We ran PBEsol on HSE06 geometries on Ta on the Hf site adjacent to Sr on the Hf site (TaHf–SrHf) in o-hafnium dioxide (Pca21, No. 29) (charge -2, spin 1/2, about C1 symmetry, nucleus: Hf with 7 O at 2.04 to 2.24 Å, 3.44 Å from the atom with the most spin) (remark: hardly checked against measurements for such a metal; the electron may be partly the host's own; the isotropic part lacks core polarization) and found that its isotropic component of the ¹⁷⁷Hf hyperfine tensor is 19.5 MHz and its dipolar ¹⁷⁷Hf hyperfine coupling constant T (A∥ = a_iso + 2T) is -0.44 MHz.
We ran r2SCAN+rVV10 on the band of the rock of CH2 bonded to two C (mixed with the rock of CH3 bonded to C; one mode per cell) at the reacting site after the step O-H* + Ru(EtCp)2 → O-Ru(EtCp)* + EtCpH on OH-terminated α-Al2O3(0001) with 15.3 bridging OH nm⁻² (1.4 nm² cell) (remark: not checked against measurements; the product may have lower forms) and found that its per-cell infrared absorption intensity for light polarized normal to the surface is 3.0 km/mol.
We ran harmonic transition-state theory on optB88-vdW//rev-vdW-DF2 on Mo(acac)3* → Mo(CH3C(O)CC(CH3)O)(acac)2* + H* on CH3-modified Mo(110) (CH3 coverage 4.6 nm⁻²) (1.75 nm² cell, acac: acetylacetonate) (remark: the same calculation in rev-vdW-DF2 missed its lab check on clean surfaces' barriers; any barrier to entering the layer is left out; may be too fast, as any rise to the separated fragments isn't counted) and found that its log10(sr) at 300 °C, with sr the reactive sticking coefficient without blocking by the layer is 0.0.
We ran r2SCAN on r2SCAN+rVV10 geometries on a C atom (bonded to 2 F and C) of intact adsorbed hexafluorobutadiene on beta-Si3N4 (0001) (clean surface) (coverage 0.67 per nm²) (remark: the surface is metastable, as it has a lower form; at best metastable, as a reacted form is lower; less sure, as electrons probably drifted into a level that the hole pulls down) and found that its net Bader charge of the core-ionized carbon atom, core-hole charge included is 0.32 e and its Bader electrons gained by the adsorbate upon core-hole creation (overestimates the charge transfer) is 0.32.
When a near-interface V_O–N complex for SiO2 on polar-face 4H-SiC (0.9 Å into the amorphous SiO2 from interface 1, the Si face, (0001), of 4H-SiC against SiO2) is calculated with r²SCAN (remark: one site in one model; shallow levels aren't counted), the favoured charge state with the Fermi energy at the 4H-SiC VBM is 0.00 e and the q at EF = E_CBM (4H-SiC) is -1 e.
When an O atom (bonded to 4 Zn; 3.06 Å from the defect) at interstitial H (charge -1; as H on metal; nearest metals Zn at 1.6 Å, Zn at 1.7 Å, Zn at 2.0 Å, Zn at 2.6 Å and Zn at 3.4 Å) in amorphous In-Zn oxide (In:Zn = 1:3) is calculated with r²SCAN (remark: not checked against measurements; a learned potential made the glass; usually not the lowest form at this charge; without the cell's charged background, about 0.2 eV higher per unit of positive charge; with the core hole its sign may differ), the initial-state O 1s binding energy relative to the average for oxygen in the defect-free film is -0.18 eV and the change in the atom's initial-state O 1s binding energy on introducing the defect is -0.01 eV.
When Ga on the In site adjacent to C on the O site (GaIn–CO) in cubic indium sesquioxide (charge +4, C1 symmetry) is calculated with RPBE at r2SCAN's lattice (remark: the defect has a further local mode, which wasn't calculated), the interatomic distance d_C–O from the defect C, averaged over 2 adjacent O atoms is 1.276 Å.
We ran RPBE on an ordered alloy with Li on 1 of 16 Cu sites in Cu (Fm-3m) (neutral Cu15Li cell of symmetry Im-3m, in tension along [110], other stresses relaxed) and found that its tensile Cauchy stress σ at a strain of 1% is 1.06 GPa, its tensile Cauchy stress σ at a strain of 2.5% is 2.38 GPa, its tensile Cauchy stress σ at a strain of 5% is 3.66 GPa, its tensile Cauchy stress σ at a strain of 6.2% is 3.99 GPa, its tensile Cauchy stress σ at a strain of 7.5% is 4.15 GPa and its tensile Cauchy stress σ at a strain of 8.8% is 4.02 GPa.
When a single S adatom on bare ZrN(100) is calculated with r2SCAN+rVV10 (remark: the program warned about an electronic state), the d_min(adatom–Zr) at the saddle point of the lowest-energy hopping path is 2.32 Å, the adatom z coordinate at the saddle point of the easiest hop, with the clean surface's topmost atom at z = 0 is 2.52 Å, the net Bader charge at the saddle point of the lowest-energy hopping path is -1.11 e and the magnitude of the adatom's Hirshfeld magnetic moment (spin only) at the easiest hop's transition state is 0.00 μB.
When K on Si's site in diamond cubic Si (Fd-3m) (neutral, 1 unpaired electron, K relaxed off the site, 1e20 defects/cm³) is calculated with r2SCAN + T-matrix and Boltzmann transport (remark: this method missed its lab check; leaves out scattering by the defect's spin or reorientation; rough, as an atom is too loosely held to be harmonic), the phonon thermal conductivity degradation (T = 300 K) is 68 % and the defect-induced thermal resistivity at room temperature is 13 m K/kW.
We ran r²SCAN on S on the N site adjacent to C on the B site (SN–CB) in c-boron nitride (charge +1, C3v symmetry) and found that its interatomic distance d_C–N from the defect C, averaged over 3 adjacent N atoms is 1.462 Å and its net integrated spin magnetization is 1 μB.
We ran ωB97M-V//ωB97X-D3(BJ) on gaseous Mn(CO)(NCMe) (name: (acetonitrile)(carbonyl)manganese) (remark: not checked against measurements; spin-contaminated) and found that its adiabatic ionisation energy to the rearranged cation is 5.32 eV.
We ran HSE on interstitial Zn in InAlP2 (P-4m2) (with the pure elements as reservoirs) (remark: a lower state may be missing; not checked against measurements) and found that its E_form (EF at midgap) is 1.87 eV, its stable charge state q at midgap EF is 2 e, its formation energy E_f of the defect with charge +2 for a Fermi level at the top of the valence band is -0.39 eV, its formation energy E_f of the defect with charge +1 for a Fermi level at the top of the valence band is 1.12 eV and its formation energy E_f of the defect with charge 0 for a Fermi level at the top of the valence band is 3.07 eV.
We ran r2SCAN ΔSCF on r2SCAN+rVV10 geometries on a C atom (in CH3; bonded to 3 H, and to Ge of the surface) of reacted GaMe3 (split into C2H6Ga (on Ge) and CH3 (on Ge)) on germanium (100) surface in the 2×1 reconstruction with one hydrogen atom bonded to each dimer atom (coverage 0.78 per nm²) (remark: its lab check passed, but had no case like this; other products may be lower) and found that its C 1s BE (vs. E_vac of the adsorbate-free surface, one-point calibration to experiment) is 289.02 eV.
When a Ga atom (with a share of the trapped electrons; neighbours O at 1.89, 1.92 and 1.95 Å; nearest metal Ga at 2.46 Å; 4.03 Å from the defect) at interstitial H (charge -1; as a hydroxyl; nearest metals In at 2.7 Å, In at 2.9 Å, Ga at 3.1 Å, Ga at 3.2 Å and In at 3.2 Å) in amorphous multicomponent oxide with In, Ga and Zn cations in a mole ratio of 1:2:1 is calculated with LAK on r2SCAN geometries (remark: such values missed their lab check; a learned potential made the glass; metals trap two of the electrons, and in HSE06 such forms are almost never as stable as charge +1; includes a lasting rearrangement of the glass), the ⁷¹Ga C_Q is -27.8 MHz and the quadrupole asymmetry parameter η is 0.63.
We ran ωB97M-V//ωB97X-D3(BJ) on the product complex of the gas-phase reaction MoH2Cp2 + SiH(NH2)3 → MoH3Cp + Si(NH2)3(cyclo[CHCHCHCHCH]) (singlet; second reactant: a molecular model of a hydride on nitride; surface modeled: silicon nitride) (remark: not checked against measurements) and found that its ΔH(298 K) relative to separated reactants is 63.7 kJ mol⁻¹.
When the aqueous cleavage of the Si-C bond of Si(OH)2-CH2 in the ring Si(OH)2CH2(SiH2CH2) (a cluster model of SiC or SiCO) by water (3 further explicit waters, in pure water, an alternative to the lowest path found, associative path) is calculated with r2SCAN-D4/SMD//B3LYP-D4 (remark: this method missed its lab check), the Gibbs free energy barrier at 25 °C (largest rise from the reactants or any preceding minimum) is 114.7 kJ mol⁻¹.
We ran r2SCAN-D4//ωB97X-D3(BJ) on the gas-phase reaction Ru(C2H5)Cp(CO)2 + SiCl(OSiH3)3 → Ru(C2H5)Cl(CO)2 + Si(OSiH3)3(cyclo[CHCHCHCHCH]) (second reactant: a molecular model of a chloride; surface modeled: silica) (remark: not checked against measurements) and found that its Δ‡H at 298 K (singlet PES, referenced to separated reactants) is 201.4 kJ mol⁻¹.
When Al(N(CH3)2)F adsorbed on Al-terminated D023-ZrAl3(110) is calculated with rev-vdW-DF2, the net Bader charge of the adsorbate is -0.58 e, the adsorbate-induced work function change, one adsorbate per 1.47 nm² is -0.04 eV and the highest-frequency harmonic mode of the adsorbate is 2981 cm⁻¹.
When the recoil ejection of AlF from the surface of initially bare Al(111), then modified (added F: 14.5 per nm²) (kick along the outward normal to the group AlF as a whole, which has 1 Al-Al and 4 Al-F bonds to the surface and whose Al lies 1.46 Å below the highest atom, 0.83 nm² cell at 0 K, one trajectory after a recoil of 8.315 eV, the departing fragment being the kicked atoms with any ligands that hung on them, less any that have broken away) is calculated with r2SCAN molecular dynamics, the surface-normal kinetic energy of the escaping fragment at 9 fs is 6.69 eV, the surface-normal kinetic energy of the escaping fragment at 20.97 fs is 3.58 eV, the surface-normal kinetic energy of the escaping fragment at 34.83 fs is 1.96 eV, the surface-normal kinetic energy of the escaping fragment at 55.68 fs is 1.21 eV, the surface-normal kinetic energy of the escaping fragment at 79.76 fs is 0.96 eV and the surface-normal kinetic energy of the escaping fragment at 105.59 fs is 0.63 eV.
We ran r²SCAN on heavily doped Ge (Fd-3m) with Mg substituting for 0.781% of the host atoms (3.4×10²⁰ cm⁻³) (periodic array of neutral dopants, at the undoped r2SCAN lattice, no spin-orbit coupling, conduction band edge taken at L) (remark: not checked against measurements) and found that its dopant-induced shift of the lowest CBM sublevel is 0.025 eV, its unfolding weight of the lowest-energy CBM sublevel is 73 %, its change in energy on doping of the second-lowest level arising from the conduction band edge splitting is 0.116 eV and its spectral weight of the first excited sublevel of the split conduction band minimum (CBM) is 17 %.
When Gd on the Pb site (GdPb) in B1 lead(II) selenide is calculated with HSE06 + a hydrogenic model with r2SCAN's band mass (remark: spin-orbit coupling matters here, and is left out; this method missed its lab check; 4f levels left out), the transition level ε(1+/0) measured from the VBM is 0.72 eV and the transition level ε(1+/0) measured down from the CBM is 0.00 eV.
When the reaction N2H4(g) → NH2* + NH2* (dissociative adsorption; NH2 goes to the N atom and NH2 to the In atom) at two bonded surface atoms (bare In and bare N) on adsorbate-free InN(11-20) (1.40 nm² cell) is calculated with r2SCAN+rVV10 (remark: not checked against measurements), the E_ads before reaction (negative = bound) is -2.06 eV and the reaction energy from separated reactants to product is -1.69 eV.
When the transition state of the gas-phase protolysis Rh(EtCp)(chd) + HBr → Rh(chd)Br + EtCpH (singlet path; EtCpH: 1-ethylcyclopentadiene, chd: 1,3-cyclohexadiene) is calculated with ωB97X-D3(BJ), the length of the forming H–C bond is 1.28 Å and the Mayer's bond order for the nascent hydrogen-carbon bond is 0.54.
We ran HSE06 ΔSCF on r2SCAN+rVV10 geometries on an O atom (bonded to H and P; donating an H bond to O; one of 2 alike) of intact adsorbed BuPO3H2 on OH-terminated m-ZrO2(-111) (4.5 bridging OH nm⁻²) (coverage 0.75 per nm²) (remark: not checked against measurements; at best metastable, as a reacted form is lower) and found that its core-level O 1s binding-energy shift (relative to O bonded to H and P in gaseous BuPO3H2) is -2.13 eV.
When the aqueous cleavage of the Si-Ge bond of Si(OH)2-Ge on an edge of a ten-atom cage cut from silicon and capped with H, as on a (100) face, with Si elsewhere (a cluster model of SiGe) by HF2⁻ (3 further explicit waters, etchant at 1 mol/L, associative path) is calculated with LC-ωPBE-D3(BJ)/SMD//B3LYP-D4 (remark: this method missed its lab check), the free energy of the pre-reaction complex with respect to the isolated reactants at 25 °C is 15.8 kJ mol⁻¹, the first transition-state free energy referenced to the reactants at infinite separation (silicon–fluorine bond formation, 25 °C) is 52.4 kJ mol⁻¹, the Gibbs free energy of the first intermediate (adduct) relative to the separated reactants at 25 °C is 38.6 kJ mol⁻¹, the G_rel(TS2) at 25 °C (Si–Ge bond rupture, isolated reactants = 0) is 50.3 kJ mol⁻¹, the Gibbs energy of the 2nd intermediate with respect to the infinitely separated reactants at 25 °C (bond ruptured, new group attached to the centre) is 34.2 kJ mol⁻¹ and the ΔG(separated reactants → H-transfer TS3) at 25 °C is 43.4 kJ mol⁻¹.
We ran RPBE//rev-vdW-DF2 on SiH3 adsorbed on Si-terminated MnP-type RhSi(011) (axes b < a < c) precovered with 4.4 PF3 per nm² (1.58 nm² cell) (remark: the same calculation in rev-vdW-DF2 missed its lab check on clean surfaces; an adsorbed state may be short-lived) and found that its adsorption energy relative to that on the clean surface (positive = destabilized) is 1.04 eV.
We ran GGA-PBEsol on wurtzite ZnS with Mg on 33.3% of the cation sites (stress-free, one quasi-random Zn32Mg16S48 cell, single domain) (remark: not checked against measurements) and found that its e33 is 0.36 C/m², its e31 is -0.20 C/m², its e15 is -0.15 C/m² and its thin-film piezoelectric stress constant e31,f (clamped) is -0.34 C/m².
When the reaction Ir(MeCp)(chd)* → Ir(cyclo[C(CH2)CHCHCHCH])(chd)* + H* on Ir(211) precovered with 1.6 (MeCp) per nm² (1.82 nm² cell, chd: 1,3-cyclohexadiene) is calculated with rev-vdW-DF2 (remark: this method missed its lab check on clean surfaces' barriers), the TS energy vs. gas-phase reactant is -2.21 eV and the transition-state energy relative to that on the clean surface, both referenced to the gas phase is 1.28 eV.
We ran r²SCAN on an O atom (bonded to 3 Ga; 2.85 Å from the defect) at an O vacancy (charge +2; the missing O was bonded to 3 Ga; nearest metals Ga at 2.2 Å, Ga at 2.6 Å, Ga at 2.6 Å, Ga at 3.1 Å and Ga at 3.2 Å) in amorphous In-Ga oxide (In:Ga = 1:2) (remark: not checked against measurements; a learned potential made the glass; includes a lasting rearrangement of the glass; without the cell's charged background, about 0.2 eV higher per unit of positive charge; with the core hole its sign may differ) and found that its initial-state O 1s binding energy relative to the average for oxygen in the defect-free film is 0.27 eV and its change in the atom's initial-state O 1s binding energy on introducing the defect is 0.18 eV.
When an O atom (neighbours Zn at 2.02 Å (which has 5 O), Zn at 2.03 Å (5 O), In at 2.11 Å (5 O), In at 2.26 Å (6 O)) in amorphous multicomponent oxide with In, Ga and Zn cations in a mole ratio of 4:1:1 (defect-free, quenched sample 7, 1 eV broadening, energy scale calibrated to ZnO's measured peak) is calculated with LAK with a full core hole on r2SCAN geometries (remark: such values missed their lab check; a learned potential made the glass), the photon energy at which the O K-edge absorption cross section first reaches 0.25 Mb is 531.63 eV, the O K-edge XAS centroid (528–548 eV) is 538.40 eV, the photon energy of the 1st of 3 absorption maxima at the oxygen K edge is 533.7 eV, the O K-edge XAS peak position (peak 2 of 3) is 537.1 eV and the photon energy at the 3rd of 3 O K-edge absorption maxima is 540.1 eV.
We ran r²SCAN on K diffusion by exchange with a vacancy in Ti2AlN (P63/mmc, No. 194) (on Al's site, paired with a vacancy of Al) (remark: not checked against measurements) and found that its impurity–vacancy binding energy (positive if attractive) is 0.89 eV.